Compound	Space group	Method	Remark	Result
Ti6IrPb	Pm-3	linear response in PBEsol	-	electron-phonon coupling constant λ 0.78
Ca2Mg(BO3)2	#166	r2SCAN	-	V/N 10.5 Å³ per atom
LiNiF3	Imm2	r2SCAN+U	-	site magnetic moment (max.) 1.74 Bohr magnetons; magnetization 0.00 T; min(E_non-FM) − EFM -14 meV per magnetic atom
monoclinic germanium arsenide	#12	r2SCAN with independent particles and optB86b-vdW's gap, where absorption reaches 1 per μm	by direct transitions alone, 0.49 eV above the indirect gap	threshold energy hν for an absorption coefficient of 1 per micron 0.68 eV